triclinic Ba2SnPb3O6 [P1, no. 1] was studied in DFT-LDA (remark: doubtful: it includes the strain energy of another functional's geometry), where its alloy formation enthalpy from the C2/c parent compounds BaSn2O3 and BaPb2O3 equals -2.947 meV per atom.